Computed values

## NiCoSi₂ (100) (No. 4), film thickness 13.2 Å
DFT-PBEsol results
density of states within about 0.2 eV of the Fermi level: 0.339 states/eV per atom

## B2 MoW (No. 221)
DFT-PBEsol results
density of states within about 0.2 eV of the Fermi level: 0.521 states/eV per atom
mean Fermi velocity: 6.406 10⁵ m/s

## α-wolfram
DFT-r2SCAN results
density of states within about 0.2 eV of the Fermi level: 0.389 states/eV per atom
mean Fermi velocity: 8.607 10⁵ m/s

## Cu₂Ru₄Ta₃Ti₃ (10-10) (No. 164), film thickness 3.8 Å
DFT-r2SCAN results
density of states within about 0.2 eV of the Fermi level: 0.856 states/eV per atom